Calculated properties

r2SCAN+rVV10 run on Pt7YSi2 (space group I4/mmm, tetragonal) finished: formation energy from the elements = -0.91 eV atom⁻¹
r2SCAN+rVV10 run on TaY6O12 (space group R-3, rhombohedral) finished: formation energy from the elements = -3.71 eV atom⁻¹
hybrid DFT (HSE06) run on Nb2O3 (niobium(III) oxide) (space group C2/c, monoclinic) finished: formation energy from the elements = -2.40 eV atom⁻¹
DFT (r2SCAN) run on MnRu (space group Pm-3m) finished: formation energy from the elements = -0.12 eV atom⁻¹
hybrid DFT (HSE06) run on BaNaSbSe3 (space group P21/c, monoclinic) finished: formation energy from the elements = -1.24 eV atom⁻¹
DFT (r2SCAN) run on FeTaO4 (space group P2/c) finished: formation energy from the elements = -2.50 eV atom⁻¹
DFT (r2SCAN) run on Cd2CaAs2 (space group P-3m1, trigonal) finished: formation energy from the elements = -0.75 eV atom⁻¹
r2SCAN+U run on Mn5O8 (space group C2/m, monoclinic) finished: formation energy from the elements = -1.98 eV atom⁻¹
DFT (r2SCAN) run on Au2Cd3 (space group P-3m1) finished: formation energy from the elements = -0.22 eV atom⁻¹
r2SCAN+rVV10 run on ordered Cd0.75Zn0.25S (space group P-43m, cubic) finished: formation energy from the elements = -0.82 eV atom⁻¹
DFT (r2SCAN) run on AgSr2 (space group C2/m, monoclinic) finished: formation energy from the elements = -0.19 eV atom⁻¹
r2SCAN+rVV10 run on cubic perovskite MgAgF3 (space group Pm-3m, cubic) finished: formation energy from the elements = -2.79 eV atom⁻¹
DFT (r2SCAN) run on MgCu2SiTeSe3 (space group Cm, monoclinic) finished: formation energy from the elements = -0.55 eV atom⁻¹
DFT (r2SCAN) run on ZnCd2Se2S (space group Cmc21, orthorhombic) finished: formation energy from the elements = -0.81 eV atom⁻¹
r2SCAN+rVV10 run on Nd4Na5Si4O16F (space group I-4, tetragonal) finished: formation energy from the elements = -3.18 eV atom⁻¹
DFT (r2SCAN) run on Na4PbO4 (sodium orthoplumbate) (space group Cmcm, orthorhombic) finished: formation energy from the elements = -1.41 eV atom⁻¹
r2SCAN+rVV10 run on Ge2SeS2 (space group Cc, monoclinic) finished: formation energy from the elements = -0.20 eV atom⁻¹
r2SCAN+rVV10 run on HgSbP (space group C2) finished: formation energy from the elements = 0.08 eV atom⁻¹
DFT (r2SCAN) run on rock-salt YAs (space group Fm-3m) finished: formation energy from the elements = -1.82 eV atom⁻¹ [lab value: formation enthalpy = -77.4 kcal/mol (NaCl structure)]
HSE06+D3 run on BeK4As2 (space group R-3m, rhombohedral) finished: formation energy from the elements = -0.48 eV atom⁻¹
DFT (r2SCAN) run on GaLa2As (space group Cmcm, orthorhombic) finished: formation energy from the elements = -1.25 eV atom⁻¹
DFT (r2SCAN) run on InAuTi6 (space group Pm-3, cubic) finished: formation energy from the elements = -0.28 eV atom⁻¹
DFT (r2SCAN) run on HfTa2AlC2 (space group P63/mmc) finished: formation energy from the elements = -0.77 eV atom⁻¹
DFT (r2SCAN) run on Os3ReSi4 (space group R3, rhombohedral) finished: formation energy from the elements = -0.34 eV atom⁻¹
DFT (r2SCAN) run on Nd2ZnSi3 (space group Imm2) finished: formation energy from the elements = -0.76 eV atom⁻¹
r2SCANh run on SiSe (silicon monoselenide) (space group Cmc21, orthorhombic) finished: formation energy from the elements = -0.36 eV atom⁻¹
r2SCAN+rVV10 run on Ga2NiNd (space group Cmmm, orthorhombic) finished: formation energy from the elements = -0.69 eV atom⁻¹
r2SCAN+U run on Ca6ZnMnO8 (space group P4/mmm) finished: formation energy from the elements = -2.86 eV atom⁻¹
DFT (r2SCAN) run on ZrF4 (space group P42/m) finished: formation energy from the elements = -4.04 eV atom⁻¹ [lab value: ZrF4 (β, monoclinic, C2/c): formation enthalpy = -3.962 eV/atom (single crystal, 298.15 K)]
DFT (r2SCAN) run on Cu5Pd7La (space group Imm2, orthorhombic) finished: formation energy from the elements = -0.34 eV atom⁻¹
r2SCAN+rVV10 run on Ag3GeTe4 (space group Pm-3m, cubic) finished: formation energy from the elements = -0.03 eV atom⁻¹
r2SCAN+rVV10 run on orthorhombic inverse perovskite Sr3SiO finished: formation energy from the elements = -1.53 eV atom⁻¹